compound & symmetry & theory & long-wavelength refractive index & ε_inf & index of refraction n for 589 nm light & long-wavelength birefringence & Δn(589 nm) & Abbe number \\
\hline
monoclinic H2 O10 S2 U1 & No. 14 & r2SCAN shifted to the HSE06 gap with spin–orbit coupling & 1.61 & 2.60 & 1.63 & 0.057 & 0.055 & 48 \\